Computed values

Compound  Symmetry  Case  Theory  Remark  Result
post-titanite CaGe2O5  -  O vacancy (V(O)), 4f site at (0, 0.5, 0.29)  DD-RSH-CAM  further charges may be stable  (2+/0) CTL above the VBM 4.97 eV; (2+/0) CTL below the CBM 1.46 eV
triclinic Cu1 O8 V3  P-1  (10-2) slab, terminated by O over O  r2SCAN  -  surface energy per unit area 0.40 J/m²